* Ge3MnMoNbZr3 (space group Immm, no. 71): r²SCAN ΔE_f -0.7 eV atom⁻¹
* Au2Zn (space group P-3m1), (0001) surface: r²SCAN work function φ 4.7 eV